Simulation summary

## Ni<sub>6</sub>As (P6<sub>3</sub>/m)
GGA-PBE results
compression modulus: 186 GPa